Crystal  Symmetry  Case  Theory  Remark  Result
Rb3MoO3F3  R3  -  MACE-MPA-0 (machine-learned potential)  -  volume 21 A^3/atom
AgLiTe  Pnma  -  HISS  -  calculated bandgap 1.9 eV
Li3BrICl  Cc  -1.5% biaxial strain in the (100) plane  HSE06  -  calculated minimum direct band gap 5.475 eV
PbSi3C3Sn  Pm  (001) in-plane biaxial strain of -2%  LDA  -  volume 15 A^3/atom
La2CuGaAl6  P4mm  -  WC  doubtful  mean density of states in a window of roughly ±0.2 eV centred on E_F 0.382 states/eV per atom
MgCu4In  F-43m  -  PET-OMAD-S (machine-learned potential)  without LO-TO splitting  maximum zone-center phonon frequency (no LO-TO splitting) 302 cm-1
InGaSb2  I-42d  -  r²SCAN  -  max. Γ phonon freq. (computed cell) 212.6 cm-1
Zr2Nb4C3  P-3m1  lattice parameters set to Ti2Nb4C3 values  r²SCAN  -  mean nearest-neighbour (NN) spacing 2.179 angstrom; Zr-site bond length averaged over the 3 nearest neighbours 2.251 angstrom
Ru4GeSi  P4/mmm  -  r²SCAN+SOC  -  formation energy 0.1 eV/atom
LiCd2AlSe4  I-42m  -  r²SCAN  -  direction-averaged hole mass m_h (harmonic mean) 0.435 mₑ
Al2B2AsBi3  C2  -  r²SCAN  -  volume 24 A^3/atom
Ba3SrCd2S6  Cm  -  vdW-DF  -  electron effective mass 0.29 mₑ